Computed values

According to WC, MgScCuZn in F-43m has a ΔEf of -0.27 eV per atom.
According to vdW-DF2, Mg2GeO4 (magnesium orthogermanate) in Fd-3m (uniaxial [001] strain of +3%) has an E(ε) − E(0) of 5.456 meV/atom and a uniaxial normal stress (compression negative) of 5.548 GPa.
At the MACE-MPA-0 (machine-learned potential) level, PdFe4Hf in F-43m ([110], [001] shear strain component = +4.5%) shows a frequency of the lowest Γ-point optical mode (negative values denote imaginary frequencies) of 113.4 1/cm.
According to PET-OMAD-S (machine-learned potential), ordered Ba0.5Ca0.5HN in I4_1md (remark: doubtful: the cell and its end members may not have kept one structure) has a mixing enthalpy with respect to I4mm BaHN and I4mm CaHN of 61.99 meV/atom.
According to MACE-MPA-0 (machine-learned potential), BaTa2O6 (barium metatantalate) in C2/m has an isotropic shear modulus μ (Hill approximation) of 43.86 GPa, a Young's modulus (Voigt–Reuss–Hill average) of 112.5 GPa, a Poisson's ratio from the Hill-averaged bulk and shear moduli of 0.282, a polycrystalline P-wave velocity of 4.612 km/s, a transverse sound velocity vt of the polycrystalline aggregate of 2.539 km/s and a Debye temperature derived from elastic moduli of 333.4 K.
According to r2SCAN, ErAl2 (erbium dialuminide) in P6/mmm has an atomic volume of 20.2 Å^3/atom.
According to PBEsol, ZrPd2O6 in P-31m (-1% uniaxial strain along [1-100]) has an E(ε) − E(0) of 0.716 meV/atom and a uniaxial normal stress (compression negative) of -2.033 GPa.
According to r2SCAN-L, TaSn2S3Te3 in P3m1 (remark: doubtful: it includes the strain energy of another functional's geometry) has a ΔEf of -0.37 eV per atom.